hydroxylated α-cristobalite SiO2(101) (single silanols, 4.9 OH/nm²), band of the C-N stretch of N bonded to C and Mo (mixed with the Mo-N stretch of N bonded to C and Mo; the higher in wavenumber of 2 such; one mode per cell) at the reacting site after the step O-H* + Mo(NtBu)2(NMe2)2 → O-Mo(NtBu)2(NMe2)* + HNMe2, cell covering 1.6 square nanometres / GGA-PBEsol (remark: not checked against measurements; the product may have lower forms; rough, from few k-points) / IR band intensity per simulation cell (sum over both field directions parallel to the surface) 210 km/mol